DFT-PBEsol run on NbCoTe2 [P3m1], neutral vacancy on the Nb sublattice, 36 atoms/cell (remark: doubtful: the moment doesn't fit the electron count, so bands are partly filled on this k-mesh) finished: net magnetic moment of the simulation cell (spin only) = 2.272 μB, maximum atom-resolved spin moment = 0.913 μB